Computed values

- TlCuSe₄ [Pna2₁]: r²SCAN+rVV10 atomic volume 25.4 Å^3/atom